Calculated properties

Formula & Space group & Theory & Bulk modulus [GPa] \\
\hline
Na$_2$Sr$_3$NdCuZn$_4$Si$_5$ & P6$_3$mc, No. 186 & r2SCAN+rVV10 & 50 \\